Calculated properties

* monoclinic Ba8Pd2Au3 (No. 12): r2SCAN+rVV10 bulk modulus K 17 GPa
* SrScGaSiO6 (P21/c): r²SCAN bulk modulus K 123 GPa
* monoclinic Hf5Ta3W4C12 (No. 12): r²SCAN atomic volume 11.2 Å³/atom
* trigonal NaLa2S3 (No. 164): r²SCAN atomic volume 25.5 Å³/atom
* Co4NbNTe4 (I4/m): r²SCAN net magnetic moment μ 0.00 Bohr magnetons per atom
* trigonal YI2(01-13) (No. 164): r2SCAN+rVV10 work function Φ 3.28 eV
* trigonal PdInTe2(0001) (No. 164): r2SCAN+rVV10 work function Φ 4.10 eV
* tetragonal SrLa2O4 (No. 122): r²SCAN shear modulus μ 30 GPa, Young's modulus 83 GPa
* cubic Lu6Ni16Ge7 (No. 225): r²SCAN net magnetic moment μ 0.00 Bohr magnetons per atom
* tetragonal Sr2MnTiO6 (No. 123), neutral O vacancy: GGA-PBEsol M_tot(with vacancy) − M_tot(pristine) 0.00 μB
* rhombohedral InTaF6 (No. 148): r²SCAN formation energy per atom -3.13 eV/atom
* cubic Sr3SbI3 (No. 214): HSE calculated band gap E_g 2.30 eV
* orthorhombic ScNiB4 (No. 65): r²SCAN bulk modulus K 220 GPa
* orthorhombic Na2Ti2O5 (sodium dititanate) (No. 46): r²SCAN calculated density 3.41 g/cm³, E_hull (compound itself excluded from the hull) 38 meV per atom, cohesive energy 5.74 eV/atom; vs observed: Na2Ti2O5 (orthorhombic): density = 3.42 g/cm³
* Ag2BeSiTe4 (I-4): r2SCAN+rVV10 atomic volume 27.6 Å³/atom
* CuZr2(AsO4)3 (R-3c): r²SCAN shear modulus μ 19 GPa, Young's modulus 53 GPa